| Compound | Functional | Remark | Result |
|---|---|---|---|
| cubic CdSe(110)/tetragonal InGaSb<sub>2</sub>(112) [zincblende (110)] junction, lattice match 2 | r2SCAN+rVV10 with dielectric-dependent hybrid r2SCAN band edges | not checked against measurements | valence band offset E<sub>v</sub>(CdSe) − E<sub>v</sub>(InGaSb<sub>2</sub>) -1.65 eV; conduction band offset E<sub>c</sub>(CdSe) − E<sub>c</sub>(InGaSb<sub>2</sub>) 0.05 eV |
| amorphous Al<sub>2</sub>O<sub>3</sub> covered by crystalline Hf<sub>3</sub>WN<sub>4</sub> | r2SCAN | a learned potential made the glass; this method failed its lab check | WF_eff 4.808 eV |
| interface of β-(Al0.125Ga0.875)2O3 with β-AlIn0.25Ga0.75O3 on a (010) β-(Al0.125Ga0.875)2O3 substrate | a dielectric-dependent hybrid + spin-orbit coupling | this method failed a lab check: barrier for holes | valence band offset E<sub>v</sub>(β-(Al0.125Ga0.875)2O3) − E<sub>v</sub>(β-AlIn0.25Ga0.75O3) 0.128 eV |
| amorphous HfO<sub>2</sub> covered by Y<sub>3</sub>Mo | r2SCAN | a learned potential made the glass | Φ<sub>m</sub> of the separated electrode 2.999 eV |
| cubic LuPd(110) grown on rhombohedral RbErO<sub>2</sub>(0001) | r2SCAN+rVV10 | this method failed a lab check: work of separation | work of separation (WoS) 0.28 J/m2 |
| cubic SrF<sub>2</sub>(110) grown on fcc Cu(110) | r2SCAN+rVV10 | this method missed its lab check | static dielectric constant ε<sub>⊥</sub> of the film perpendicular to its plane 6.40 |
| film of YNi<sub>3</sub> on InGaAs<sub>2</sub>(001) | r2SCAN with HSE06 band edges | this method failed its lab check | n-type Schottky barrier -0.35 eV; p-type Schottky barrier 0.87 eV |
| NaTa0.25Nb0.75O3/KNbO3 on SrTiO3(001) | a dielectric-dependent hybrid + spin-orbit coupling | this method failed a lab check: barrier for electrons | conduction band offset E<sub>c</sub>(KNbO<sub>3</sub>) − E<sub>c</sub>(NaTa<sub>0.25</sub>Nb<sub>0.75</sub>O<sub>3</sub>) -0.494 eV |
| LaAl0.25Sc0.75O3/PbTiO3 on SrTiO3(001) | a dielectric-dependent hybrid + spin-orbit coupling | - | valence band offset E<sub>v</sub>(LaAl<sub>0.25</sub>Sc<sub>0.75</sub>O<sub>3</sub>) − E<sub>v</sub>(PbTiO<sub>3</sub>) -0.990 eV; calculated bandgap of LaAl<sub>0.25</sub>Sc<sub>0.75</sub>O<sub>3</sub> 6.288 eV; calculated bandgap of PbTiO<sub>3</sub> 2.410 eV |
| Pbam Bi2Al4O9(010) on P-43m Cu3NbS4(110) | r2SCAN+rVV10 | - | shortest interatomic distance across the interface 1.88 Å |
| rhombohedral SrNiF<sub>6</sub>(11-20) grown on cubic CrN(100) | r2SCAN+rVV10 | - | work of separation (WoS) 2.99 J/m2; shortest interatomic distance across the interface 1.83 Å; interface dipole potential step ΔV 3.59 eV |
| interface of β-(Al<sub>0.25</sub>Ga<sub>0.75</sub>)<sub>2</sub>O<sub>3</sub> with β-Al<sub>0.5</sub>In<sub>0.25</sub>Ga<sub>1.25</sub>O<sub>3</sub> on a (010) β-Al<sub>0.5</sub>In<sub>0.25</sub>Ga<sub>1.25</sub>O<sub>3</sub> substrate | a dielectric-dependent hybrid + spin-orbit coupling | - | conduction band offset E<sub>c</sub>(β-Al0.5In0.25Ga1.25O3) − E<sub>c</sub>(β-(Al0.25Ga0.75)2O3) -0.223 eV; calculated bandgap of β-(Al0.25Ga0.75)2O3 5.390 eV; calculated bandgap of β-Al<sub>0.5</sub>In<sub>0.25</sub>Ga<sub>1.25</sub>O<sub>3</sub> 5.135 eV |